First-principles data

## orthorhombic BiIn5Ca6 (space group Cmmm)
r2SCAN results
g(EF): 0.34 per eV per atom

## orthorhombic ThSr3Te7 (space group Imm2)
r²SCAN+rVV10 results
g(EF): 0.27 per eV per atom

## rhombohedral Fe3MnZr2 (space group R-3m)
r2SCAN results
g(EF): 0.34 per eV per atom

## tetragonal Ag4Ca (space group I4/m)
r2SCAN results
g(EF): 0.34 per eV per atom

## rhombohedral HfCrN2 (space group R-3m)
r2SCAN results
g(EF): 0.22 per eV per atom

## rhombohedral FeCr3Ti2 (space group R-3m)
r2SCAN results
g(EF): 0.58 per eV per atom

## Y2NiRu (space group Amm2)
r2SCAN results
g(EF): 0.59 per eV per atom

## hexagonal Co6ScSi6 (space group P6/mmm)
r2SCAN results
g(EF): 0.29 per eV per atom

## orthorhombic TaSnS3 (space group Pnma)
r²SCAN+rVV10 results
g(EF): 0.38 per eV per atom

## tetragonal InAuZr2 (space group P4/mmm)
r2SCAN results
g(EF): 0.73 per eV per atom

## rhombohedral BiCaO3 (space group R-3)
r2SCAN results
g(EF): 0.14 per eV per atom

## tetragonal Cr2USi2 (space group I4/mmm)
r2SCAN results
g(EF): 0.82 per eV per atom

## Bi3Se4 (space group C2/m)
r²SCAN+rVV10 results
g(EF): 0.31 per eV per atom

## Sc6C2AsS3 (space group C2/m)
r2SCAN results
g(EF): 0.19 per eV per atom

## tetragonal AgPd2Mn (space group P4/mmm)
r2SCAN results
g(EF): 0.27 per eV per atom

## orthorhombic La3SeS2 (space group Immm)
r²SCAN+rVV10 results
g(EF): 0.59 per eV per atom

## IrPt4 (space group I4/m)
r2SCAN results
g(EF): 1.47 per eV per atom

## orthorhombic Sn5Rh3Ba2 (space group Ibam)
r2SCAN results
g(EF): 0.56 per eV per atom

## Co4Pt (space group Imma)
r2SCAN results
g(EF): 0.63 per eV per atom

## orthorhombic CoTi4N2 (space group Cmcm)
r2SCAN results
g(EF): 0.42 per eV per atom

## trigonal Ag6MgSr2 (space group P-3m1)
r2SCAN results
g(EF): 0.44 per eV per atom

## tetragonal Ga10PdSr2 (space group I4/mmm)
r2SCAN results
g(EF): 0.28 per eV per atom

## SrAg3S3 (space group R-3)
r2SCAN results
g(EF): 0.72 per eV per atom

## CaNi4Zn (space group F-43m)
r2SCAN results
g(EF): 1.00 per eV per atom

## monoclinic ordered MoTe1.5Se0.5 (space group Pm)
r²SCAN+rVV10 results
g(EF): 0.21 per eV per atom

## tetragonal Pt9VSc2 (space group P4/mmm)
r2SCAN results
g(EF): 0.65 per eV per atom

## La8P3OTe4 (space group R-3m)
r²SCAN+rVV10 results
g(EF): 0.43 per eV per atom

## orthorhombic NiY2As (space group Amm2)
r2SCAN results
g(EF): 0.53 per eV per atom

## tetragonal Pt5Ge2 (space group P4/mmm)
r2SCAN results
g(EF): 0.13 per eV per atom

## NaPdHg (space group Imma)
r2SCAN results
g(EF): 0.26 per eV per atom

## tetragonal Y3LaB24 (space group P4/mmm)
r2SCAN results
g(EF): 0.12 per eV per atom

## orthorhombic Y5P4Te (space group Immm)
r2SCAN results
g(EF): 0.19 per eV per atom